reaction Ru(cymene)(chd)* → Ru(cyclo[CH2CHCHCHCHCH])(cymene)* + H* on Ru(10-15) precovered with 5.9 O per nm², 1.69 nm² cell, chd: 1,3-cyclohexadiene, cymene: p-cymene by optB88-vdW//rev-vdW-DF2 (remark: the same calculation in rev-vdW-DF2 missed its lab check on clean surfaces' barriers; the layer rearranges into a higher form than its reference, and a lower one may exist; an adsorbate's ring lies on the surface, and has nearly left its metal; an adsorbed state may be short-lived; it may split as it lands; the barrier may be far too high, as the path may not begin at the reactant's lowest pose; the search may have missed a lower arrangement of the layer) => activation energy from the adsorbed reactant 0.62 eV
elementary step CH<sub>3</sub>CH<sub>2</sub>OH(ads) → CH<sub>3</sub>CHOH(ads) + H(ads) on Mo(110) at a toluene precoverage of 1.1 nm⁻², surface cell area 1.75 nm² by r2SCAN+rVV10//rev-vdW-DF2 (remark: the same calculation in rev-vdW-DF2 missed its lab check on clean surfaces' barriers) => activation energy from the adsorbed reactant 0.70 eV, reverse activation barrier from the separately adsorbed products 1.30 eV